First-principles data

Formula & Space group & System & Method & Remark & Result \\
\hline
ordered W0.75Mo0.25S2 & Imm2 & - & LDA & - & hole effective mass mh* harmonically averaged over directions 0.664 m_0 \\
Cu6In3ScGa2O12 & P-31m & - & PBEsol & - & hole effective mass mh* harmonically averaged over directions 2.423 m_0; mixing energy relative to Cu2InGaO4 and Cu2InScO4 in the P-3m1 structure 7.288 meV/atom \\
2H-MoTe2 & P63/mmc & sheet, 3 layers & rVV10 & - & hole effective mass mh* harmonically averaged over directions 1.605 m_0 \\
In3Ga2P5 & I-4m2 & - & LDA & - & hole effective mass mh* harmonically averaged over directions 0.139 m_0 \\
In3GaTeSe3 & Cm & - & PBE+D3(BJ) & - & hole effective mass mh* harmonically averaged over directions 0.114 m_0 \\
Al3In3WO12 & R3 & - & PBEsol & - & hole effective mass mh* harmonically averaged over directions 6.092 m_0 \\
ordered AlAs0.75Sb0.25 & Pmm2 & - & PBE+D3 & doubtful & hole effective mass mh* harmonically averaged over directions 0.364 m_0 \\
ScInAl2O6 & R3 & - & PBE & doubtful & hole effective mass mh* harmonically averaged over directions 2.301 m_0 \\